interstitial hydrogen in amorphous indium tin oxide (In:Sn = 9:1), Δμ = 0 relative to ½H₂, EF = CBM, sample 1 with 153 atoms; hybrid DFT (HSE06) (remark: a learned potential made the glass; the activation energy is too high, to judge by measurements on In-Ga-Zn oxides); E_form,min + E_mig (long-range), charge +1 -0.35 eV
ferroelectric orthorhombic (Pca2_1) ZrO₂(001) sandwiched between short-circuited Co-terminated CoSi₂(001) electrodes, 8 cation planes thick, fluorite-type CoSi2 strained to fit the film, abrupt single-domain model, polarization counted from cubic fluorite, polarized from bottom to top, with one O moved from the film's outermost layer into the electrode at the bottom interface, one per 53 Å², neutral cell; r2SCAN+rVV10 (remark: this method missed its lab check); energy to transfer that O atom into the electrode 2.55 eV
a 3-atom Fe cluster on α-cristobalite SiO2(101) with 4.9 F per nm², lowest form found, unreacted with the surface; rev-vdW-DF2 (remark: the same calculation in r2SCAN+rVV10 missed its lab check; rests on an intact structure that is metastable against reacting with the surface; a cluster reacted with the surface in this method; the flat form isn't level); average adatom–adatom binding energy per atom of the cluster, isolated-adatom reference (positive = attractive) 1.76 eV; E_(N−1) + E1 − EN (adsorbed clusters and isolated adatom) 2.66 eV; E_f/atom, referenced to the bulk metal 3.11 eV; per-atom atomization energy of the supported cluster, to free atoms and the bare surface 1.92 eV
SiH3 adsorbed on Ni/Si-terminated NiSi(111) precovered with 6.9 Cl per nm², 1.16 nm² cell; optB88-vdW//rev-vdW-DF2 (remark: the same calculation in rev-vdW-DF2 missed its lab check on clean surfaces); ΔE_form (ref. SiH₄(g) and H₂(g)) -0.39 eV; change in adsorption energy relative to the clean surface (positive = weaker binding) 0.50 eV
hydroxyl-terminated cubic bixbyite Y₂O₃(111) carrying 3.1 bridging OH groups per nm², after 2.1 OH groups per nm² were each replaced by one Br, removal of one surface atom as YBr3(g), periodic surface cell, 1.94 nm² in area; rev-vdW-DF2//r2SCAN+rVV10 (remark: not checked against measurements; an upper bound); lowest removal energy found among the sites, with any ligands supplied by the surface 11.27 eV
the reaction N2H4* → NH2NH* + H* on Ru(10-15) precovered with 1.8 (EtCp) per nm², 1.69 nm² cell; r2SCAN+rVV10//rev-vdW-DF2 (remark: the same calculation in rev-vdW-DF2 missed its lab check on clean surfaces' barriers; any barrier to entering the layer is left out); ETS − E(gas-phase reactant) -0.91 eV
C(100)-(2×1):H diamond, singly H-terminated dimer atoms, etch step H2O2(g) → H2O (near the surface, with no covalent bond to it) + O (on a further C and a further H), with the surface's C-H parted (the first reaction of H2O2 near the C-C back bond of (*C)2(*CH)CH), periodic surface cell, 1.01 nm² in area; HSE06-D3(BJ)//r2SCAN+rVV10 (remark: r2SCAN+rVV10 missed its lab check on barriers; another bond may react more easily; its electronic state is in doubt); forward activation barrier starting from the adsorbed reactant 1.83 eV; ETS relative to the separated reactants 1.65 eV; backward reaction barrier 4.78 eV; max_(i<j) (Ej − Ei) along the reaction path 1.83 eV
monoclinic zirconium dioxide (space group P2₁/c), Ge replacing Zr complexed with Mg replacing Zr (GeZr–MgZr), ground-state configuration in each charge state; hybrid DFT (HSE06) (remark: not checked against measurements); minimum principal component of the elastic dipole tensor, charge state -2, Fermi level at the valence band maximum (positive for expansion) -13.8 eV; middle of the three eigenvalues of the elastic dipole P, charge state q = -2, Fermi level pinned at the VBM, P > 0 for expansion -4.0 eV; P1 in the -2 charge state for EF = Ev (elastic dipole principal values ordered P1 ≥ P2 ≥ P3, positive for dilatation of the crystal) 3.0 eV
interstitial O near the a-HfO₂/a-In₃GaZn₂O₈ interface, distance to interface 2 = 5.4 Å, in a-In₃GaZn₂O₈, CN(O) = 2 at q = +2, CN(In) = 2 and CN(Zn) = 1 at q = -2; hybrid DFT (HSE06) (remark: one site in one model; a metastable level; the glass itself may hold the carrier; its depth differs with its charge; this method missed its lab check); thermodynamic transition level ε(+2/+1) relative to the valence band maximum of amorphous In₃GaZn₂O₈ 0.97 eV; (+2/+1) charge transition level below the CBM of amorphous In₃GaZn₂O₈ 1.29 eV; thermodynamic transition level ε(+2/+1) relative to the valence band maximum of amorphous HfO₂ 1.15 eV; (+2/+1) charge transition level below the CBM of amorphous HfO₂ 4.40 eV; thermodynamic transition level ε(+1/0) relative to the valence band maximum of amorphous In₃GaZn₂O₈ 0.62 eV; (+1/0) charge transition level below the CBM of amorphous In₃GaZn₂O₈ 1.64 eV
bare zinc-blende ZnS(110), surface Zn atom (bonded to 3 S, and to O of the adsorbate; 0.3 Å below the adsorbate-free surface's top heavy atom) beside intact adsorbed EtOH, coverage 0.82 per nm²; PBEsol ΔSCF on r2SCAN+rVV10 geometries (remark: its lab check passed, but had no case like this; its calibration, in a metal, may not carry over); Zn 2p3/2 binding energy (referenced to the vacuum level of the adsorbate-free surface, calibrated to one measured line) 1027.03 eV
niobium trialuminide (space group I4/mmm), Ga replacing Al (GaAl), most stable of the symmetry-inequivalent sites, chemical-potential limits from the pure elements or the onset of spontaneous vacancies, other compounds neglected; PBEsol on r2SCAN geometries (remark: not checked against measurements); heat of solution of bulk gallium at the Nb-rich limit -0.57 eV; heat of solution of bulk gallium at the Al-rich limit -0.01 eV
cluster of 2 Sn atoms on adsorbate-free Ge(100) in the p(2×2) buckled-dimer reconstruction, lowest-energy structure found, unreacted with the surface; HSE06+D3(BJ)//r2SCAN+rVV10 (remark: the same calculation in r2SCAN+rVV10 missed its lab check); average adatom–adatom binding energy per atom of the cluster, isolated-adatom reference (positive = attractive) 0.27 eV; E_(N−1) + E1 − EN (adsorbed clusters and isolated adatom) 0.54 eV; per-atom atomization energy of the supported cluster, to free atoms and the bare surface 3.48 eV